Computed values

[phonons alone in PBEsol, at 300 K, with spin-orbit coupling] Pt4AsTe2 (space group R3m): electron-phonon resistivity at room temperature (SOC included) = 29.13 μΩ·cm, electron MFP at room temperature, SOC included = 6.1 nm